Simulation summary

r2SCAN predicts that Lu3Ir3Ga8 (Immm) (r²SCAN geometry, a < b < c setting) has an areal ballistic conductance for transport normal to the (111) plane of 0.392 ×10¹⁵ S/m². PBEsol predicts that YNiSi (Pnma) (r²SCAN geometry, b < a < c setting) has an areal ballistic conductance for transport normal to the (001) plane of 0.378 ×10¹⁵ S/m², an areal ballistic conductance for transport normal to the (100) plane of 0.387 ×10¹⁵ S/m², an areal ballistic conductance for transport normal to the (010) plane of 0.631 ×10¹⁵ S/m², an areal ballistic conductance for transport normal to the (110) plane of 0.572 ×10¹⁵ S/m², an areal ballistic conductance for transport normal to the (101) plane of 0.386 ×10¹⁵ S/m² and an areal ballistic conductance for transport normal to the (011) plane of 0.591 ×10¹⁵ S/m². LAK predicts that ZrSi2 (zirconium disilicide) (Cmcm) (after r2SCAN structural relaxation, unit cell with c < a < b) has an areal ballistic conductance for transport normal to the (111) plane of 0.340 ×10¹⁵ S/m². TASK gives beta1-Cu3Al (remark: not checked against measurements; the lattice has imaginary phonons at 295 K in one or more functionals) an areal ballistic conductance for transport normal to the (001) plane of 1.02 ×10¹⁵ S/m², an areal ballistic conductance for transport normal to the (110) plane of 1.01 ×10¹⁵ S/m², an areal ballistic conductance for transport normal to the (111) plane of 1.07 ×10¹⁵ S/m² and an orientation-averaged ballistic conductance per unit area of 1.04 ×10¹⁵ S/m². PBEsol gives LuRu2Si2 (I4/mmm) (r2SCAN-relaxed structure) an areal ballistic conductance for transport normal to the (001) plane of 0.682 ×10¹⁵ S/m², an areal ballistic conductance for transport normal to the (100) plane of 0.538 ×10¹⁵ S/m², an areal ballistic conductance for transport normal to the (110) plane of 0.507 ×10¹⁵ S/m², an areal ballistic conductance for transport normal to the (101) plane of 0.567 ×10¹⁵ S/m² and an areal ballistic conductance for transport normal to the (111) plane of 0.512 ×10¹⁵ S/m². LAK predicts that TaRhTe4 (Pmn21) (r2SCAN structure, axes a < b < c) (remark: without dispersion, so weakly bound layers or chains may lie too far apart; its Fermi surface is small, so slight doping could change this greatly) has an areal ballistic conductance for transport normal to the (001) plane of 0.0183 ×10¹⁵ S/m², an areal ballistic conductance for transport normal to the (100) plane of 0.0551 ×10¹⁵ S/m², an areal ballistic conductance for transport normal to the (010) plane of 0.0163 ×10¹⁵ S/m², an areal ballistic conductance for transport normal to the (110) plane of 0.0531 ×10¹⁵ S/m², an areal ballistic conductance for transport normal to the (101) plane of 0.0537 ×10¹⁵ S/m² and an areal ballistic conductance for transport normal to the (011) plane of 0.0177 ×10¹⁵ S/m². LAK predicts that Rh3Se8 (R-3) (r2SCAN-relaxed structure) has an areal ballistic conductance for transport normal to the (0001) plane of 0.0760 ×10¹⁵ S/m², an areal ballistic conductance for transport normal to the (10-10) plane of 0.244 ×10¹⁵ S/m², an areal ballistic conductance for transport normal to the (11-20) plane of 0.241 ×10¹⁵ S/m² and an areal ballistic conductance for transport normal to the (10-11) plane of 0.204 ×10¹⁵ S/m². r2SCAN gives Ta2Co (I4/mcm) (r2SCAN structure) an areal ballistic conductance for transport normal to the (001) plane of 0.587 ×10¹⁵ S/m², an areal ballistic conductance for transport normal to the (100) plane of 0.592 ×10¹⁵ S/m², an areal ballistic conductance for transport normal to the (110) plane of 0.597 ×10¹⁵ S/m², an areal ballistic conductance for transport normal to the (101) plane of 0.602 ×10¹⁵ S/m² and an areal ballistic conductance for transport normal to the (111) plane of 0.616 ×10¹⁵ S/m². HSE06 gives D024 TiPd3 (P63/mmc) (r2SCAN structure) an areal ballistic conductance for transport normal to the (0001) plane of 0.260 ×10¹⁵ S/m², an areal ballistic conductance for transport normal to the (10-10) plane of 0.167 ×10¹⁵ S/m², an areal ballistic conductance for transport normal to the (11-20) plane of 0.171 ×10¹⁵ S/m² and an areal ballistic conductance for transport normal to the (10-11) plane of 0.190 ×10¹⁵ S/m². LAK predicts that LuNi2 Laves phase (Fd-3m) (r2SCAN structure) has an areal ballistic conductance for transport normal to the (001) plane of 0.522 ×10¹⁵ S/m², an areal ballistic conductance for transport normal to the (110) plane of 0.544 ×10¹⁵ S/m² and an areal ballistic conductance for transport normal to the (111) plane of 0.553 ×10¹⁵ S/m². LAK predicts that LuNi2B2C (I4/mmm) (r2SCAN structure) has an areal ballistic conductance for transport normal to the (001) plane of 0.727 ×10¹⁵ S/m², an areal ballistic conductance for transport normal to the (100) plane of 0.729 ×10¹⁵ S/m², an areal ballistic conductance for transport normal to the (110) plane of 0.794 ×10¹⁵ S/m², an areal ballistic conductance for transport normal to the (101) plane of 0.744 ×10¹⁵ S/m² and an areal ballistic conductance for transport normal to the (111) plane of 0.788 ×10¹⁵ S/m². LAK gives ScRhSi (Pnma) (r²SCAN geometry, b < a < c setting) an areal ballistic conductance for transport normal to the (111) plane of 0.316 ×10¹⁵ S/m². r2SCAN predicts that RhSn2 (I4/mcm) (r2SCAN-relaxed structure) has an areal ballistic conductance for transport normal to the (001) plane of 0.433 ×10¹⁵ S/m², an areal ballistic conductance for transport normal to the (100) plane of 0.546 ×10¹⁵ S/m², an areal ballistic conductance for transport normal to the (110) plane of 0.516 ×10¹⁵ S/m², an areal ballistic conductance for transport normal to the (101) plane of 0.478 ×10¹⁵ S/m² and an areal ballistic conductance for transport normal to the (111) plane of 0.487 ×10¹⁵ S/m². r2SCAN + spin-orbit coupling gives In4PbBi3 (I4/mcm) (r2SCAN-relaxed structure) (remark: without dispersion, so weakly bound layers or chains may lie too far apart) an areal ballistic conductance for transport normal to the (001) plane of 0.143 ×10¹⁵ S/m², an areal ballistic conductance for transport normal to the (100) plane of 0.239 ×10¹⁵ S/m², an areal ballistic conductance for transport normal to the (110) plane of 0.227 ×10¹⁵ S/m², an areal ballistic conductance for transport normal to the (101) plane of 0.218 ×10¹⁵ S/m² and an areal ballistic conductance for transport normal to the (111) plane of 0.216 ×10¹⁵ S/m². r2SCAN + spin-orbit coupling predicts that YAuAl (Pnma) (r²SCAN geometry, b < a < c setting) has an areal ballistic conductance for transport normal to the (111) plane of 0.447 ×10¹⁵ S/m². RPBE predicts that Heusler LiNi2Sn (remark: not checked against measurements; the lattice has imaginary phonons at 295 K in one or more functionals) has an areal ballistic conductance for transport normal to the (001) plane of 0.975 ×10¹⁵ S/m², an areal ballistic conductance for transport normal to the (110) plane of 0.983 ×10¹⁵ S/m², an areal ballistic conductance for transport normal to the (111) plane of 1.01 ×10¹⁵ S/m² and an orientation-averaged ballistic conductance per unit area of 0.986 ×10¹⁵ S/m².